1. CuMgCoF6 [C2/c]: r²SCAN+U log moment slope with log volume 0.14, hydrostatic bulk modulus 88.7 GPa
2. C16H14O2 [P21212]: HSE06 calculated band gap 4.24 eV
3. SrNi2S3 [P4_12_12]: HSE06 calculated band gap 2.14 eV
4. La3IrIn3Ge2 [P-62m]: r²SCAN mean Bader charge (La) 1.40 e, mean Bader charge (Ir) -1.61 e, mean Bader charge (In) 0.07 e, mean Bader charge (Ge) -1.39 e